Simulation summary

We ran DFT-HSE06 on luzonite Ga3AlAs4 [P-43m] and found that its theoretical minimum direct energy gap is 1.66 eV. As measured, Ga0.75Al0.25As (alloy, F-43m) has a band gap of 1.81 eV (film, 300 K, direct, reflectivity).

When CoFe4Te4 [I4, #79] is calculated with DFT-r2SCAN (remark: the magnetic order is undecided), the net spin moment is 0.00 Bohr magnetons per atom.

When KMg2BiTe [Pnma, #62] is calculated with HSE06+D3, the theoretical minimum direct energy gap is 1.50 eV and the density ρ is 4.49 g/cm^3.

We ran DFT-HSE06 on Be2TeSe [Pna2_1, #33] (carriers: holes) and found that its minimum effective mass of holes over all directions at the HSE06 level is 0.40 m₀, its largest principal hole effective mass (HSE06) is 1.04 m₀, its assured hole density-of-states effective mass (HSE06) is 0.49 m₀, its HSE06 hole complexity factor is 0.9, its assured p-type complexity factor at the HSE06 level is 0.9 and its min[E_VB1(k) − E_VB2(k)] for the top two valence bands near the VBM (HSE06) is 0.11 eV.

When Ce2Y [P6/mmm, #191] is calculated with DFT-r2SCAN, the net spin moment is 1.00 Bohr magnetons per atom.

When TbAl2Si2 [P-3m1, #164] is calculated with DFT-r2SCAN, the density ρ is 4.46 g/cm^3, the decomposition energy (negative if stable) is -9 meV per atom and the electronic DOS g(EF) is 0.31 per eV per atom.

When the (010) surface of Ca2Al2O5 [Pbam] is calculated with DFT-r2SCAN, the surface energy σ is 0.91 J/m^2.

We ran DFT-r2SCAN on a (0 0 1)-oriented surface of Li2SnO3 [C2/m, #12] (remark: may be polar) and found that its surface energy σ is 2.78 J/m^2.

We ran optB86b-vdW on NaGeN [Pnma] and found that its density ρ is 3.92 g/cm^3 and its decomposition energy (negative if stable) is 65 meV per atom.

When Y2Ir6Ga9 [P6/mmm] is calculated with DFT-r2SCAN, the net spin moment is 0.00 Bohr magnetons per atom.

We ran DFT-r2SCAN on TaFeAl [Imma] and found that its formation energy from the elements is -0.31 eV atom⁻¹.

When a (0 0 1)-oriented surface of Ti3VReCoO [I4_1md, #109] is calculated with DFT-r2SCAN, the surface energy σ is 2.71 J/m^2.

When Pd3Cu [Cmmm, #65] is calculated with DFT-r2SCAN, the net spin moment is 0.00 Bohr magnetons per atom.

We ran DFT-r2SCAN on CsScTe2 [R-3m, #166] and found that its density ρ is 4.96 g/cm^3, its decomposition energy (negative if stable) is -15 meV per atom and its cohesion energy is 3.78 eV atom⁻¹.

We ran DFT-HSE06 on La2Ti3O7Se2 [Cmc2_1, #36] and found that its volume is 16.9 Å³ per atom.

We ran DFT-HSE06 on AuSc18Ga5O36 [P-1, #2] and found that its formation energy from the elements is -3.17 eV atom⁻¹.

When a (01-12)-oriented surface of ZnTiN2 [P3m1, #156] is calculated with r2SCAN+rVV10, the surface energy σ is 1.66 J/m^2.

When CaNiH3 [Pm-3m, #221] is calculated with DFT-r2SCAN, the density ρ is 3.94 g/cm^3, the decomposition energy (negative if stable) is -22 meV per atom, the cohesion energy is 3.27 eV atom⁻¹ and the electronic DOS g(EF) is 0.16 per eV per atom.

When Fe2MnGe [P21/m] is calculated with DFT-r2SCAN, the formation energy from the elements is -0.08 eV atom⁻¹.

We ran DFT-r2SCAN on Ag2Ta2O7 [Fd-3m] and found that its density ρ is 8.15 g/cm^3, its decomposition energy (negative if stable) is 72 meV per atom, its cohesion energy is 5.74 eV atom⁻¹ and its electronic DOS g(EF) is 0.31 per eV per atom.

When InGa2AlO6 [Pna2_1, #33] is calculated with r2SCAN+rVV10, the theoretical electronic band gap is 3.13 eV.

When LiNiAl2 [P4/mmm] is calculated with DFT-r2SCAN, the modulus of elasticity in shear is 67 GPa and the Young's modulus of elasticity is 159 GPa.

We ran DFT-r2SCAN on MgMn4N5 [P1, #1] and found that its formation energy from the elements is -0.52 eV atom⁻¹.

When Ba2Si3O8 [P21/c] is calculated with DFT-HSE06, the theoretical minimum direct energy gap is 6.23 eV, the theoretical SOC-corrected band gap is 6.23 eV, the density ρ is 3.90 g/cm^3 and the decomposition energy (negative if stable) is 13 meV per atom. In experiments on Ba2Si3O8 (P21/c), the density is 3.93 g/cm³.